Simulation summary

Bi3SeCl7 (P3m1) by r²SCAN+rVV10 → mean atomic volume 30.7 A^3/atom
TbAgAs2 (Pnma), (001) slab, outermost layer As, subsurface TbAgAs by r2SCAN meta-GGA → surface energy σ 1.24 J/m²
SnRuTe (P2_1/c), (100) slab, outermost layer Te, subsurface Ru, from the bulk band edges by r2SCAN meta-GGA → ionization potential 4.97 eV
Ba2LaTaO6 (P2_1/c), barium antisite on the lanthanum site (Ba_La) by HSE06 hybrid DFT → (+1/-1) CTL above the VBM 1.02 eV, (+1/-1) CTL below the CBM 4.07 eV
PbTiO3 (C2/c), interstitial oxygen (O_i), optimal growth conditions for forming the defect by r²SCAN with HSE06 band edges (remark: further charges may be stable) → defect formation energy ΔHD,q (q = 0, EF = EV) 1.51 eV, defect formation energy ΔHD,q (q = -2, EF = EV) 5.09 eV
sodalite-type Mg4P6N12S, terbium dopant on a magnesium site (Tb_Mg) by r²SCAN with HSE06 band edges (remark: 4f levels left out) → (+1/0) CTL above the VBM 5.27 eV, (+1/0) CTL below the CBM 1.09 eV
CuNbO3F (P-1), (100) surface, ending in F over CuNbO2 by r2SCAN meta-GGA → occupied surface-state level above the bulk VBM 0.14 eV, directionally averaged tensile surface stress 1.1 N/m
AgZnGaTe3 (Cm), vacancy on the tellurium sublattice (V_Te), Wyckoff position 2a (0.5, 0, 0.73) by r²SCAN+rVV10 with HSE06 band edges → number of unpaired electrons in the 0 charge state 0.00, number of unpaired electrons in the -1 charge state 1, number of unpaired electrons in the -2 charge state 0.00
Hf2Ni3Rh3 (Pmmm), (010) slab, outermost layer Hf2Rh2, subsurface Ni3Rh and, on the other side, outermost layer Ni3Rh, subsurface Hf2Rh2 by r2SCAN meta-GGA → surface energy averaged over both terminations 2.47 J/m², directionally averaged mean tensile surface stress f 2.1 N/m
β-GaAlO3, (001) slab, outermost layer O, subsurface Al by r2SCAN meta-GGA → surface energy σ 1.64 J/m²
ScMgPd2Ga2 (P-3m1), (0001) slab, outermost layer a half-occupied layer of Mg, subsurface PdGa by r2SCAN meta-GGA → out-of-plane displacement of outer magnesium atoms (positive away from the slab centre) -0.23 Å
4H-SiC, vacancy on the carbon sublattice (V_C) by HSE06 hybrid DFT → (+2/+1) CTL above the VBM 1.66 eV, (+2/+1) CTL below the CBM 1.48 eV, (+1/0) CTL above the VBM 1.75 eV, (+1/0) CTL below the CBM 1.39 eV, (0/-1) CTL above the VBM 2.72 eV, (0/-1) CTL below the CBM 0.42 eV